DFT results

uncovered (111) face of copper, surface Cu atom (bonded to H and 9 Cu; level with the adsorbate-free surface's top heavy atom; one of 2 alike) beside the adsorbed product of the step C5H5* → C5H4* + H* (earlier: Cp is adsorbed alone), areal coverage of 1.14 per square nanometer by r²SCAN on r²SCAN+rVV10 geometries (remark: the product may have lower forms) => ground-state partial charge on Cu from Bader analysis 0.07 e, Q_Bader of Cu (final state, incl. core-hole charge) 0.56 e, CLS_max − CLS_min for Cu 2p3/2 over like atoms (initial state) 0.09 eV